Calculated properties

AlGa₄InN₆ (Cm, monoclinic) by GFN1-xTB (tight binding) -> lowest Γ-point phonon frequency excluding acoustic modes (imaginary reported as negative) 69.47 cm⁻¹